Simulation summary

Formula	Symmetry	System	Functional	Remark	Binding energy E_b (energy released on pairing) for Fermi level at the host's own trapped hole's level [eV]
o-hafnium oxide	Pca2_1, orthorhombic	scandium replacing hafnium adjacent to titanium replacing hafnium	hybrid DFT (HSE06)	the host may rearrange around Sc_Hf–Ti_Hf(+2); the host may rearrange around Sc_Hf(+1); the host may rearrange around Ti_Hf(+2)	-0.05